double perovskite Ba2LiOsO6, neutral V_Ba, 40-atom supercell; r2SCAN+rVV10; density of states within about 0.4 eV of the Fermi level 0.426 states/eV per atom